tantalum carbide Ta4C5 in I4/m, biaxial ε_∥ = -1%, (001) plane; DFT (PBE); density of states within about 0.2 eV of the Fermi level: 0.381 states/eV per atom; energy relative to the unstrained cell: 4.339 meV/atom; mean in-plane stress, positive in tension: -5.823 GPa
TiPt2NiSi4 in Pm, +0.8% biaxial strain in the (010) plane; DFT (PBEsol); density of states within about 0.2 eV of the Fermi level: 0.600 states/eV per atom; energy relative to the unstrained cell: 1.196 meV/atom; mean in-plane stress, positive in tension: 1.487 GPa
strontium titanium tantalum oxide Sr2TiTaO6 in P4/mmm; DFT (PBE); density of states within about 0.2 eV of the Fermi level: 0.212 states/eV per atom
rubidium tungsten oxide RbWO3 in Pm-3m; DFT (r2SCAN); density of states within about 0.2 eV of the Fermi level: 0.209 states/eV per atom
ZrTiN2 in P-6m2, +1.5% biaxial strain in the (0001) plane; DFT (PBEsol); density of states within about 0.2 eV of the Fermi level: 0.262 states/eV per atom; energy relative to the unstrained cell: 8.539 meV/atom; mean in-plane stress, positive in tension: 8.937 GPa
intermetallic Lu6AuCd in Pm-3; LAK; density of states within about 0.2 eV of the Fermi level: 0.944 states/eV per atom
intermetallic Ru3Co in Pmm2; DFT-LDA; density of states within about 0.2 eV of the Fermi level: 1.050 states/eV per atom; largest spin moment on one atom: 0.000 μB
D022 NbAl3 in I4/mmm, +0.75% biaxial strain in the (001) plane; DFT (PBEsol); density of states within about 0.2 eV of the Fermi level: 0.136 states/eV per atom; energy relative to the unstrained cell: 1.764 meV/atom; mean in-plane stress, positive in tension: 2.467 GPa
intermetallic W4Ti in R-3m; DFT (PBEsol); density of states within about 0.2 eV of the Fermi level: 0.434 states/eV per atom
lutetium iron boride LuFe2B2 in I4/mmm; r2SCAN+rVV10; density of states within about 0.2 eV of the Fermi level: 0.305 states/eV per atom; spin polarisation near the Fermi level: 21.57 %; largest spin moment on one atom: 1.872 μB
Ti2HfTa2Si5 in R3m; r2SCAN+D3(BJ)-ATM; density of states within about 0.2 eV of the Fermi level: 0.507 states/eV per atom
vanadium rhenium sulfide VReS4 in P-6m2, biaxial ε_∥ = +3%, (0001) plane; DFT (r2SCAN); density of states within about 0.2 eV of the Fermi level: 0.869 states/eV per atom